Simulation summary

## dissociation of adsorbed HCHO into CH2* and O* on Ir(111) bearing 1.9 hexafluoroacetylacetonate per nm², 1.61 nm² cell, hfac: hexafluoroacetylacetonate
RPBE//rev-vdW-DF2 results
remark: the clean surface's cell may differ in width
transition-state energy relative to that on the clean surface, both referenced to the gas phase: 0.65 eV

## cubic Y2O3 (space group Ia-3, #206), K_{i} migration, path: the lowest for long-range travel, charge +1
r²SCAN results
remark: not checked against measurements
migration barrier at a hydrostatic volumetric strain of -1.5%: 1.660 eV
migration barrier at a hydrostatic volumetric strain of +1.5%: 1.517 eV
migration energy at -2% biaxial strain in the (001) plane for the most favorable orientation: 1.555 eV
migration energy at +2% biaxial strain in the (001) plane for the most favorable orientation: 1.302 eV
migration energy at -1% strain under uniaxial stress along [110], most favorable orientation: 1.520 eV
migration energy at +1% strain under uniaxial stress along [110], most favorable orientation: 1.501 eV

## NaCl-type Al0.67Sc0.33N with silicon substituting for 2.08% of the cations and carbon for 2.08% of the anions, stress-free, one quasi-random Al31Sc16SiCN47 cell
r2SCAN+rVV10 results
effective coordination number of Al: 5.8
mean bond length at Al sites: 2.067 Å
effective coordination number of Sc: 5.9
mean bond length at Sc sites: 2.163 Å
effective coordination number of Si: 5.3
mean bond length at Si sites: 1.969 Å

## amorphous In-Ga-O with In:Ga = 1:5, Ga atom (bonded to 5 O at 1.84 to 2.07 Å), defect-free, quenched sample 6
r2SCAN with semicore states results
remark: such values missed their lab check; a learned potential made the glass
⁷¹Ga quadrupolar coupling constant C_Q: -15.6 MHz